## trigonal BiInO8V2 [P-3m1]
r2SCAN meta-GGA results
hole mass (in the ab plane): 7.5 m_e
hole mass (along c): 0.99 m_e

## tetragonal InRuSc [I4mm]
r2SCAN meta-GGA results
nearest neighbours (Sc–Ru): 2.74 Å
nearest neighbours (Ru–In): 2.85 Å

## hexagonal Sb3Ti5 [P6_3/mcm]
r2SCAN meta-GGA results
resistivity times mean free path along worst axis: 39.0 ×10⁻¹⁶ Ω m²
spin polarisation of current: -35 %

## tetragonal FeNbSn2 [I4mm]
r2SCAN meta-GGA results
states at the Fermi level: 0.55 per eV per atom

## rhombohedral O24P6Sn3W [R3]
r2SCAN meta-GGA results
formation energy: -2.24 eV per atom

## rhombohedral CaMg2NpO6 [R3]
r²SCAN+U results
other spins edge below the valence band top: 0.10 eV
other spins edge above the conduction band bottom: 0.15 eV

## CaAu5 [F-43m]
r2SCAN meta-GGA results
absorption of a small sphere in water (400 to 700 nm): 20 μm²/μm³
absorption of a small sphere in water (700 to 1350 nm): 4.9 μm²/μm³

## monoclinic C7H5MgNO5 [P2_1/c]
r²SCAN+rVV10 results
elastic constant (C44): 17.4 GPa
elastic constant (C55): 20.6 GPa
elastic constant (C66): 7.6 GPa
elastic constant (C15): 23.2 GPa
elastic constant (C25): 0.7 GPa
elastic constant (C35): 9.4 GPa